First-principles data

Calculations on InGa3Al3Sb7 (space group R3m) with DFT (r2SCAN) yield a mass density of 4.970 g/cm^3, a mean nearest-neighbour distance of 2.674 Å, an a-axis length of 4.394 Å, a lattice parameter c of 75.36 Å and an average of the 4 shortest interatomic distances from the Sb site of 2.692 Å. Calculations on Sr2PdAgP2 (space group P-6m2, hexagonal) with SCAN yield a D(E) averaged from about 0.2 eV below to about 0.2 eV above E_F of 0.208 states/eV per atom. With TM, we obtain for HfV4W (space group F-43m, cubic) a D(E) averaged from about 0.2 eV below to about 0.2 eV above E_F of 1.639 states/eV per atom. With GLLB-SC, we obtain for ZnMoN2 (space group P63/mmc, hexagonal) an average electron effective mass of 0.53 m₀. With r²SCAN+D3(BJ)-ATM, we obtain for Sr5MgO6 (space group C2/m) (+3% biaxial strain in the (100) plane) a calculated band-gap energy of 3.9 eV. With DFT-PBEsol, we obtain for GaAl2B2Sb5 (space group Imm2) an incompressibility of 67 GPa. With r²SCAN+SOC, we obtain for HfAuCu4 (space group F-43m, cubic) an average volume per atom of 14 Å^3/atom. Calculations on Zr2PtS6 (space group P-3m1, trigonal) with r²SCAN+D3(BJ) yield a formation energy from the elements of -1.4 eV atom⁻¹.